Computed values

Formula; Symmetry; Case; Theory; Remark; Isotropic hf interaction constant a of ⁶⁹Ga [MHz]; Ga-69 dipolar hyperfine constant A_dip (A∥ = A_iso + 2A_dip) [MHz]
wurtzite GaN; P63mc; Mn on Ga's site, charge +2, spin 1, about C3v symmetry, nucleus: Ga with 4 N at 1.94 to 1.95 Å, 5.51 Å from the atom with the most spin, mean of 3 alike; DD-PBE0 on HSE06 geometries; the isotropic part lacks core polarization; 0.77; 0.10
InGaZnO4; P2/m; Sb on Ga's site, Ga and Zn ordered in rows, charge +1, spin 1/2, about Cs symmetry, nucleus: Ga with 4 O at 1.87 to 1.91 Å, 3.28 Å from the atom with the most spin; hybrid DFT (HSE06); "this charge is never the stable one; the isotropic part lacks core polarization"; 42.1; 1.30
zinc-blende GaAs; F-43m; vacancy of Ga, charge 0, spin 3/2, about C3v symmetry, nucleus: Ga with 4 As at 2.45 to 2.47 Å, 2.46 Å from the atom with the most spin, mean of 3 alike; r2SCAN on HSE06 geometries; "the isotropic part lacks core polarization; in a test radical the isotropic part was over 25% off the all-electron value"; -10.4; 2.06
β-gallium sesquioxide; C2/m; oxygen–aluminum defect pair (O_i–Al_Ga), charge +1, spin 1/2, on the Ga site with 6 O at a mean 2.00 Å, about C1 symmetry, nucleus: Ga with 4 O at 1.79 to 2.06 Å, 2.41 Å from the atom with the most spin; r2SCAN on HSE06 geometries; "the isotropic part lacks core polarization; in a test radical the isotropic part was over 25% off the all-electron value"; -7.39; 1.16